First-principles data

Compound & Space group & System & Theory & Remark & Result \\
\hline
orthorhombic Ag2S2SnTe & Imm2, no. 44 & Sb incorporated on the Sn sublattice (Sb_Sn), growth conditions giving the lowest defect formation energy & r²SCAN+rVV10 with HSE06 band edges & - & formation energy ΔEf with the Fermi level at the center of the bandgap 0.59 eV \\
cubic Al18Mg3V2 & Fd-3m, no. 227 & (1 0 0) surface, top layer 2 Al, then 4 Al (out of MgAl4) and 2 Al & r²SCAN & - & vacuum work function 4.57 eV \\
HfNbO4 & I41md & (100) surface, ending in O over HfNbO2 & r²SCAN & - & E_surf 0.91 J/m2 \\
tetragonal La3N6Ta2 & I4/mmm, no. 139 & (1 0 1) surface, top layer a half-occupied layer of La, then N, La and N & r²SCAN & - & E_surf 1.55 J/m2 \\
Tl4Nb2S11 & P-1 & (010) surface, ending in S over Tl, S, S, S, Nb and S, from the bulk band edges & HSE06 & - & ionization potential 5.28 eV \\
silver subfluoride (Ag2F) & P-3m1, no. 164 & (01-11) surface, top layer Ag2F, then Ag2F & r²SCAN & - & vacuum work function 4.61 eV \\
orthorhombic Cu2GeS2Te2Zn & Fmm2, no. 42 & (0 1 0) surface, top layer ZnGeS2, then Cu2Te2 & r²SCAN & - & vacuum work function 5.34 eV \\
L12 Ni3Ge & Pm-3m & (110) surface, ending in half a plane of NiGe over 2 Ni & r²SCAN & - & average surface stress (fxx + fyy)/2 (positive in tension) 2.0 N/m \\
monoclinic InLiO8W2 & C2/c, no. 15 & (0 1 0) surface, top layer 4 O, then In & r²SCAN & - & average surface stress (fxx + fyy)/2 (positive in tension) 0.8 N/m \\
orthorhombic O14P5Sb & Pnma, no. 62 & Li in an interstitial position (Li_i), growth conditions giving the lowest defect formation energy & r²SCAN with HSE06 band edges & further charges may be stable & defect formation energy at the valence band maximum (q = +1) -2.73 eV; defect formation energy at the valence band maximum (q = 0) 2.33 eV \\
SrZr0.375Sn0.625O3 & Pnma & random alloy & r²SCAN & - & ΔE_mix -7.7 meV atom⁻¹; interaction parameter of mixing Ω_mix -0.163 eV per shared site; ρ_calc 6.00 g/cc; excess volume over the linear Vegard interpolation between end members 0.1 % \\
LaNi2Si2 & I4/mmm & neutral Ni vacancy, Ni-rich & r²SCAN & - & ΔEf 1.63 eV \\